Calculated properties

PBEsol+D3(BJ) predicts that SrO₄Br₂ (Ccce) (remark: doubtful: it relaxed to a cell whose proportions differ from the given one's by over 8%) has a formation energy per atom of -1.18 eV per atom.
DFT (PBEsol) predicts that In2Ga3BAs6 (Pmm2) has a min. optical phonon freq. at Γ (imag. as negative) of 37.01 1/cm.
r2SCAN meta-GGA gives La₄CuIn₃ (Pmm2) (under uniaxial strain of -0.5% in the [010] direction) (remark: without LO-TO splitting) a top zone-centre optical mode of 160 1/cm.
HSE12 predicts that Heusler HfCo₂Ga has an average DOS within approximately ±0.2 eV of the Fermi level of 0.314 states/eV per atom, a spin polarisation near the Fermi level of -41.63 % and a maximum atom-resolved spin moment of 1.844 μB.
DFT (PBEsol) gives In4Al2PSb5 (P3m1) (-3% biaxial strain in the (0001) plane) a volume of 29.8 Å3/atom.
N12-SX predicts that Ba2Mg2As2O (P63/mmc) has a computed band gap of 1.66 eV.
r2SCAN meta-GGA gives NbW₂Mo₉ (Immm) a volume of 15.9 Å3/atom.
HSE06 hybrid DFT gives PdGa (Pm3̄m) an average DOS within approximately ±0.2 eV of the Fermi level of 0.293 states/eV per atom and an average electron speed at the Fermi level of 10.39 10⁵ m/s.
N12-SX gives MgYScPt₂ (I4̄m2) a computed band gap of 0.00 eV.
HSE06 hybrid DFT predicts that CaP₄ (P2₁/c) has a density ρ of 2.356 g/cm³, a mean nearest-neighbour distance of 2.303 angstrom, a unit-cell edge length a of 5.738 angstrom, a b lattice parameter of 5.222 angstrom, a unit-cell parameter c of 7.781 angstrom and a ∠(a, c) of the conventional cell of 97.59 °.
rev-vdW-DF2 gives RbReCl₆ (R3̄) (remark: doubtful: it includes the strain energy of another functional's geometry) a formation energy per atom of -1.14 eV per atom.
rVV10 gives MoCl₆ (P3̄1m) (at a pressure of 1.5 GPa) a min. optical phonon freq. at Γ (imag. as negative) of 86.60 1/cm.
HSE06+D3(BJ) gives orthorhombic SiS2 (Ibam) (+3.6% shear strain between [100] and [010]) a computed band gap of 3.86 eV.
r2SCAN meta-GGA predicts that ordered Mg₀.₂₅Hg₀.₂₅Zn₀.₅O (Pmm2) (remark: without LO-TO splitting) has a top zone-centre optical mode of 562 1/cm.
DFT (PBEsol) gives Tl₂ZrF₆ (P3̄m1) (+1% (0001) biaxial strain) a computed minimum direct energy gap of 5.015 eV.
HSE12s gives Cu₂GeS₂Te (Imm2) a computed band gap of 1.14 eV.